Pb(111) [Fm-3m]/Pr2O2Te(101) [I4/mmm] by r2SCAN+rVV10 (remark: this method failed a lab check: work of separation) => work of separation per unit area 0.63 J m-2
Sc(0001) coating on LiF(001) by r2SCAN+rVV10 => interfacial separation 2.52 Å
film of Re on SiGe(001) by DFT-r2SCAN => energy per unit interface area 1.24 J m-2
film of Ni3Ge on c-BN(001) by r2SCAN with HSE06 band edges (remark: this method failed its lab check) => electron barrier height 3.59 eV, hole barrier height 2.19 eV
NiB(010) [Cmcm]/MgF2(100) [P42/mnm] by r2SCAN+rVV10 => shortest nearest-neighbour distance across the interface 2.15 Å, interface dipole potential 0.16 eV
film of RhSi on ZnSe(110) by r2SCAN with HSE06 band edges (remark: this method failed a lab check: a barrier's change between two contacts on one III–V crystal; this method failed a lab check: a barrier's change between two nitrides or other such compounds on Si or Ge) => electron barrier height 1.03 eV, hole barrier height 1.26 eV
Bi(0001) on WB(110) (α-MoB structure) by r2SCAN+rVV10 => interface separation energy 1.08 J m-2, θc 0 deg, interfacial separation 2.17 Å
film of Ru2P on AlAs(001) by r2SCAN with HSE06 band edges (remark: this method failed its lab check) => electron barrier height 0.61 eV, hole barrier height 1.39 eV